Computed values

At the r2SCAN level, CsYHgSe3 [Cmcm] shows an aa component of the lattice thermal conductivity tensor at 300 K (BTE with r2SCAN force constants) of 1.29 W/m-K, a b-axis κl at T = 300 K obtained by solving the BTE with the r²SCAN functional of 0.37 W/m-K, a c-axis lattice thermal conductivity at 300 K from the Boltzmann transport equation with r2SCAN of 0.90 W/m-K, a Λ50 at 300 K (phonon BTE, r2SCAN) of 6.6 nm, a mean κ_lat at 300 K with no phonon–isotope scattering (r2SCAN phonon BTE) of 0.86 W/m-K and a 4ph scattering rate Γ_4ph normalised by the total rate for heat-carrying modes at 300 K (BTE with r2SCAN force constants) of 17.3 %.

At the Meep, on r2SCAN level, ScFeCo2 [Fm-3m] shows an extinction ratio of the wire grid at 248 nm of 32.4 dB and a pass-axis transmittance of the wire grid at 248 nm of 50 %.

At the DD-r2SCANH with spin-orbit coupling level, YBiV2O8 [I-4m2] shows an Eg^dir − Eg (DD-r2SCANH) of 0.15 eV.

According to Boltzmann equation in the hybrid HSE06, with Co's mass set to 27, calcium-ferrite-type CaCo2O4 (temperature: 300, grain: 20, mass of: Co, mass: 27.0) has a ⟨κl⟩ (300 K, BTE, HSE06, one element assigned a different mass) of 32.11 W/m-K, a κL along the highest-κL direction with one element's mass modified (BTE, HSE06, 300 K) of 57.15 W/m-K, a lattice thermal conductivity along the least conductive direction at 300 K (BTE, HSE06, atomic mass of one element changed) of 19.56 W/m-K, a κph along the most conductive direction divided by κph along the least conductive at 300 K (Peierls–Boltzmann equation, HSE06, one element's mass artificially changed) of 2.92, an average isotopically pure lattice thermal conductivity at 300 K (BTE, HSE06, atomic mass of one element changed) of 32.96 W/m-K and a HSE06-BTE average phonon linewidth normalized by frequency at 300 K with mass substitution on one element of 0.50 %.

At the r2SCAN level, Y4Mg3Zn [P4/mmm] shows a ΔHf of -0.18 eV per atom.

According to G0W0@r2SCAN (with r2SCAN's spin-orbit coupling added), Ga4SnSb2Te [I-4] has a theoretical direct QP gap (G₀W₀+SOC) of 0.33 eV and a theoretical Eg,dir − Eg (G0W0+SOC) of 0.00 eV.

At the r2SCAN level, LaScPt [P4/nmm] shows a ΔHf of -0.99 eV per atom.

At the r2SCAN level, tetragonal TlInTe2 [I4/mcm] shows a clamped-ion permittivity ε∞ computed with the r2SCAN functional of 11.22.

At the an independent-particle absorption spectrum (r2SCAN, shifted to HSE06's gap) level, RbPd3O6 [C2/m] shows a long-wavelength birefringence in the independent-particle approximation of 0.577, a polarization anisotropy of the absorption onset of 0.07 eV, an independent-particle refractive index in the long-wavelength limit of 2.37, an electronic contribution to the relative permittivity at the independent-particle level of 5.62, a theoretical maximum solar cell efficiency for a film 50 nm thick of 8.8 % and a theoretical blueshift of the optical absorption onset from the electronic band gap of 0.09 eV.

At the r2SCAN+U level, rhodochrosite (MnCO3) [R-3c] shows a calculated density of 3.69 g/cm^3 and a signed distance to the hull of all other phases (positive above) of -161 meV atom⁻¹. Experimentally, it has a density of 3.6 g/cm³ (rhodochrosite, mean specific gravity of gem material).

At the HSE06 level, Ba2Cu2ZrS5 [C2/m] shows a theoretical energy band gap of 1.06 eV.

At the r2SCAN level, ScNi4P2 [P42/mnm] shows a mean atomic volume of 12.0 Å³/atom.

According to r2SCAN+rVV10, ThZnGe2 [I4/mmm] has a mean atomic volume of 20.8 Å³/atom.

According to r2SCAN, V6FeGe [Pm-3] has a bulk elastic modulus of 186 GPa.

At the r2SCAN level, Y3GaO [Cmcm] shows a median-to-maximum ratio of the plasma frequencies along the three principal axes of 0.43, a flat-surface solar absorptance of 50 %, a T_vis (daylight, 200 nm thick film) of 0.00 %, a −Re(ε)/Im(ε) at a wavelength of 555 nm of 0.00, a reflectance at 555 nm of 48 % and a ΔR between polarizations at 555 nm of 5 points.

According to r2SCAN+rVV10, SnP2Se3S3 [R3] has a lattice contribution to the thermal conductivity at 300 K, maximized over direction (Boltzmann equation, r2SCAN functional) of 4.37 W/m-K.